Crystal & Symmetry & Functional & Remark & Alloy formation energy referenced to the Im$\bar{3}$m phases of potassium and lithium [meV per atom] \\
\hline
cubic KLi$_{3}$ & Fm$\bar{3}$m, #225 & SCAN & doubtful: the cell and its end members may not have kept one structure & 159.4 \\